- GaTi2C MAX phase, N_C center, substitution level 1/8: DFT-r2SCAN lattice parameter a 3.062 Å, c 13.31 Å, average nearest-neighbor distance at the 6-coordinate dopant site 2.091 Å, per-atom volume change ΔV/V_0 -0.699 %
- Sn3Ag2Se8 (space group C2/m): HISS calculated E_gap 0.0 eV
- Al2EuGe2(11-20) surface (space group P-3m1), t_film = 6.3 Å: DFT-PBEsol E_surf 1.0 J/m²
- TlGeVCl6 (space group P312), neutral Li_i center, 27-atom simulation cell, with respect to the elemental phases: DFT-PBEsol E_f -2.1 eV
- Ba2OFAt (space group C2/m), neutral F vacancy, 30-atom cell: DFT-HSE06 calculated maximum gap around the Fermi energy 2.931 eV, calculated ε(lowest unoccupied) − ε(highest occupied) 0.722 eV, cell spin magnetic moment 1 μ_B, maximum spin magnetic moment on a single atom 0.036 μ_B
- HfWSi2C4 (space group P3m1), Ga substituting for Si (site 1 of 2), 1 in 8: PET-MAD-S 1.6 (machine-learned potential) substitutional energy 1.3 eV
- SnGa2AuSr (space group Imm2): DFT (LDA) density of states within about 0.2 eV of the Fermi energy 0.316 states/eV per atom
- GaMoTa2(110) surface (space group P4/mmm), t_film = 7.0 Å: DFT-PBEsol density of states within about 0.2 eV of the Fermi energy 0.729 states/eV per atom
- WRh2 (space group I41/amd), (101) surface, 7.6 Å film: DFT-PBEsol vacuum work function 4.6 eV
- Cd4SeTe3 (space group Pm), neutral Cd-on-Te antisite (site 4 of 6), 32-atom cell, from the pure elements: r2SCAN+D3(BJ) E_f 3.0 eV
- L12 In3Tm: MS0 ΔH_f -0.5 eV/atom
- MoTaS4 (space group Pmma), 2D form, 2-layer: HSE06+D3(BJ) density of states within about 0.2 eV of the Fermi energy 0.274 states/eV per atom
- VZrO4F (space group C2/m), Hf_V center, substitution level 1/4: DFT-HSE06 lattice parameter a 9.137 Å, unit-cell parameter b 6.780 Å, c 6.545 Å, average nearest-neighbor distance at the 4-coordinate dopant site 1.932 Å, per-atom volume change ΔV/V_0 3.434 %
- TiAu8 (space group I4/mmm): DFT-PBEsol ΔH_f -0.1 eV/atom
- IrNbMg2 (space group F-43m): N12 calculated E_gap 0.5 eV
- InGeS3 (space group C2/m), 2D form, 2-layer: HISS ionization potential (IP) 6.4 eV